First-principles data

formula & case & method & remark & initial-state O 1s binding-energy shift (relative to its element's mean in the defect-free film) [eV] & initial-state O 1s binding-energy shift (relative to the same atom without the defect) [eV] \\
\hline
amorphous phase of InGaZnO$_{4}$ (270 K/ps quench) & O atom (bonded to 1 In and 2 Zn; to 1 In and 3 Zn without the defect; 3.55 Å from the defect) at an O vacancy holding two H (charge +2; as one H on metal and a hydroxyl; the missing O was bonded to 2 In, 1 Ga and 1 Zn; nearest metals Ga at 1.7 Å, Zn at 2.2 Å, In at 2.3 Å, In at 2.3 Å and In at 3.7 Å) & r²SCAN & not checked against measurements; a learned potential made the glass; without the cell's charged background, about 0.2 eV higher per unit of positive charge; with the core hole its sign may differ & -0.19 & -0.23 \\